First-principles data

Within transition-state theory on r2SCAN+rVV10, the reaction Si-O + H2S → Si-SH + H-O of one molecule with one Si-O bond in amorphous Si2N2O (at one 1.63 Å bond picked for a low transition state, with the attacked Si bonded to 3 O and 1 N, and the leaving O to 2 Si at an angle of 122° to the bond) (remark: not checked against measurements; a learned potential made the glass; the attacked bond doesn't fully break; no tunnelling or back reaction) is found to have a log10 of the pre-exponential factor in s⁻¹ at 900 °C, including the zero-point contribution of 12.9.
The reaction Si-C + CH3OH → Si-OCH3 + H-C of one molecule with one Si-C bond in Si₄₂C₁₀O₆₄ model of amorphous silicon oxycarbide containing 9 at.% carbon and no hydrogen (at one 2.05 Å Si–C bond selected for a low transition-state energy, attacked Si coordinated by 2 O and 2 C, leaving C by 4 Si at 100°, 101° and 113° to that bond) was studied in transition-state theory on r2SCAN+rVV10 (remark: not checked against measurements; the glass is a bond-switching model; no tunnelling or back reaction), where its log10 of the pre-exponential factor in s⁻¹ at 25 °C, including the zero-point contribution equals 10.2, its intrinsic rate constant at 400 °C with the molecule in place at the bond (log10 of the value in s⁻¹) equals 4.4, its log10(r/s⁻¹) for the per-bond rate r at 400 °C and an equilibrium gas pressure of 1 bar equals 1.6, its log10 of the pre-exponential factor in s⁻¹ at 400 °C, including the zero-point contribution equals 9.9, its intrinsic rate constant at 900 °C with the molecule in place at the bond (log10 of the value in s⁻¹) equals 6.6 and its log10(r/s⁻¹) for the per-bond rate r at 900 °C and an equilibrium gas pressure of 1 bar equals 2.5.
The reaction Ge-Se + HBr → Ge-Br + H-Se of one molecule with one Ge-Se bond in amorphous GeSe2 (at one 2.51 Å bond picked as typical, with the attacked Ge bonded to 3 Se and 1 Ge, and the leaving Se to 3 Ge at angles of 105° and 111° to the bond) was studied in transition-state theory on r2SCAN+rVV10 (remark: not checked against measurements; a learned potential made the glass; the highest of 2 saddles; a higher saddle may lie on the way; no tunnelling or back reaction), where its log10 of the pre-exponential factor in s⁻¹ at 900 °C, including the zero-point contribution equals 13.0.